Computed values

compound & case & theory & remark & result \\
\hline
dried amorphous SiO2 surface exposing strained Si sites (free OH density 1.4 nm⁻²) & reaction GeH4 → GeH3* + H* (with the H going to the surface's O, opening one of the surface's Si-O bonds), 1.45 nm² cell & optB88-vdW//r²SCAN+rVV10 & r2SCAN+rVV10 missed its lab check on barriers; one patch of a glass that a learned potential made; the slab has a lower form & activation energy Ea referenced to the adsorbed state 1.33 eV; TS energy relative to separated reactants 0.91 eV \\
Si(100)-(2×1), with one H on each dimer atom & etch step (*Si)SiF3 + H2O(g) → *SiH + SiF3(OH)(g) (H2O breaking the last Si-Si back bond; once the site has reacted with 2 HF), 1.18 nm² cell & rev-vdW-DF2//r²SCAN+rVV10 & r2SCAN+rVV10 missed its lab check on barriers & activation energy Ea, referenced to the adsorbed state 1.49 eV; TS energy relative to separated reactants 1.28 eV; Ea,rev (from the adsorbed products) 2.64 eV; highest overall barrier between any state and a later state, with the desorption step counted 1.49 eV \\